compound; case; method; remark; IR intensity per cell with the field normal to the surface [km/mol]
α-cristobalite SiO₂(101) with a single-silanol density of 4.9 nm⁻²; "band of the O-H stretch of weakly hydrogen-bonded OH bonded to Si (the lower in wavenumber of 2 such; one mode per cell) at the reacting site before the step O-H* + GaMe3 → O-GaMe2* + CH4, cell area 1.6 nm²"; DFT (PBEsol); not checked against measurements; 15